DFT results

With r²SCAN, we obtain for the (132) surface of ScReN3 (space group No. 63) a surface energy of 0.93 J/m².

Calculations on the (101) surface of Li4RhH4 (space group No. 87) with PBEsol yield a surface energy of 0.73 J/m².